Calculated properties

With GGA-PBEsol, we obtain for tetragonal Nb<sub>3</sub>Ge<sub>2</sub> in P4/mbm a bulk modulus of 192 GPa.
With GGA-PBEsol, we obtain for monoclinic Ca<sub>2</sub>Pd<sub>3</sub>Sb<sub>2</sub> in C2/m (remark: without LO-TO splitting) a top optical phonon of 220 cm⁻¹.
Calculations on vanadium on the Cr site in tetragonal CrRh<sub>2</sub>Sn in P4/mmm (1 in 8) with PBEsol+DMFT yield a largest lasting moment of a d shell in the paramagnet of 4.089 μB and a largest instantaneous moment of a d shell of 4.216 μB.
Calculations on a freestanding sheet of trigonal PbZnTe<sub>2</sub> in P3m1 (1 layer) with GGA-PBEsol (remark: doubtful: it includes the strain energy of another functional's geometry) yield an energy of formation of -0.16 eV per atom.
Calculations on Cd on the Ag site (8-fold site) in tetragonal La<sub>4</sub>Ag<sub>3</sub>Cu in P4/mmm (1 in 12) with r²SCAN yield a density of states within about 0.4 eV of the Fermi level of 0.964 states/eV per atom.
Calculations on orthorhombic SrAgAl<sub>2</sub>Si in Imm2 with v2-sregTM yield a density of states within about 0.2 eV of the Fermi level of 0.225 states/eV per atom.
With GGA-PBEsol, we obtain for a neutral Ta vacancy (next to 12 Co and 4 Ta) in TiTa3Co8 in P-4m2 (24-atom cell, from the pure elements) a defect formation energy of 2.93 eV.
With r2SCAN+D3(BJ), we obtain for a neutral Zr antisite on the Pd site in cubic LiZrPdIn in F-43m (32-atom cell) (remark: doubtful: the moment doesn't fit the electron count, so bands are partly filled on this k-mesh) a calculated gap between filled and empty levels of 0.000 eV.
With GGA-PBEsol, we obtain for the (100) surface of monoclinic InGa<sub>2</sub>Al<sub>3</sub>P<sub>6</sub> in C2 (11.7 Å film) a calculated smallest direct gap of 1.181 eV.
With rev-vdW-DF2, we obtain for the (100) surface of orthorhombic Rh<sub>2</sub>O<sub>3</sub> in Pbcn (3.6 Å film) (remark: doubtful: it includes the strain energy of another functional's geometry) a surface energy of 1.66 J/m².
With GGA-PBEsol, we obtain for tetragonal Ni<sub>3</sub>AgAl<sub>4</sub> in P4/mmm an energy of formation of -0.53 eV per atom.
With MACE-MPA-0 (machine-learned potential), we obtain for BaSr2Al2SnO9 in P-3m1 an energy of formation of -2.58 eV per atom.